Calculated properties

Task: estimate the DD-PBE0 on HSE06 geometries result for the (C_O–N_O) defect complex in baddeleyite (ZrO2) (charge +2, spin 1/2, on the O site with 3 Zr at a mean 2.09 Å and the O site with 3 Zr at a mean 2.09 Å, about C1 symmetry, nucleus: Zr with 6 O at 2.04 to 2.29 Å and 1 C at 2.41 Å, 2.41 Å from the atom with the most spin) (remark: not checked against measurements).
Answer: quadrupolar coupling constant of ⁹¹Zr -32.3 MHz

Q: What does PBEsol on HSE06 geometries give for the (Zr_Hf–Cu_i) defect complex in monoclinic HfO2 (charge 0, spin 1/2, about C1 symmetry, nucleus: Zr with 7 O at 2.10 to 2.32 Å and 1 Cu at 2.55 Å, part of the defect and with the most spin) (remark: not checked against measurements; this charge is never the stable one)?
A: The quadrupolar coupling constant of ⁹¹Zr is 15.4 MHz.